Simulation summary

At the r²SCAN level, the CaYPt4In2(11-20) surface (space group P-6m2) (d_slab = 9.1 Å) shows a mean distance to the nearest neighbour of 2.762 Å, a distance between the film's outermost nuclei of 7.060 Å and a shortest distance between two atoms of 2.698 Å.

According to r2SCAN+rVV10, a two-dimensional (2D) nanosheet of RhMnSe4 (space group P2/m) (N = 2 layers) has a work function of 5.7 eV.

According to r²SCAN, Mg2YAg (space group Imm2) has a density of states within about 0.4 eV of the Fermi level of 0.537 states/eV per atom, a shear modulus (Hill average) of 27.16 GPa, a Young's modulus (Hill average) of 69.88 GPa, a Poisson's ratio (Hill average) of 0.287, a longitudinal speed of sound in a polycrystal of 4.453 km/s and a transverse speed of sound in a polycrystal of 2.435 km/s.

At the PBEsol+DMFT level, SmCo2Ge2 (space group I4/mmm) shows a largest lasting moment of a d shell in the paramagnet of 0.200 μB, a largest instantaneous moment of a d shell of 1.418 μB and a mass enhancement of the quasiparticles of 1.324.